formula  space group  functional  plasma frequency [eV]  rms Fermi velocity [×10⁵ m/s]  resistivity times mean free path [×10⁻¹⁶ Ω m²]  lowest plasma frequency [eV]  highest plasma frequency [eV]  resistivity times mean free path along best axis [×10⁻¹⁶ Ω m²]
Cu6Ge5  C2/c  r2SCAN meta-GGA  5.86  7.63  11.6  5.56  6.28  10.5